Formula & Case & Method & Remark & Stacking energy relative to AbA Bc [meV per unit cell] & Vertical distance between the nearest atomic planes of adjacent layers [Å] & Δφ (electrostatic potential in vacuum, above minus below) [mV] & Interlayer breathing mode of rigid layers [cm⁻¹] & Areal density of electrons transferred from the bottom to the top layer [×10¹² cm⁻²] \\
\hline
WSSe/BP bilayer (WSSe as S-W-Se from the bottom, BP uppermost) in AbA Ca stacking & sites lettered from the bottom, anions in capitals, strained to a common lattice & r2SCAN+rVV10 & not checked against measurements & 39.58 & 3.747 & 805.2 & 48.1 & -3.81 \\